Calculated properties

According to DFT-PBEsol, PdCuNiSn [F-43m] has a lattice constant a of 6.097 Å, a crystal density of 10.18 g/cm3, an average nearest-neighbor distance of 2.640 Å, a min. Sn–1NN distance of 2.640 Å and a distance from Sn to its farthest first-shell neighbor of 2.640 Å. At the DFT-PBE level, trigonal Zr2Nb4C3N3 [P3m1] ((10-10) in-plane biaxial strain of -1.2%) shows a cell volume per atom of 11.2 Å³ per atom.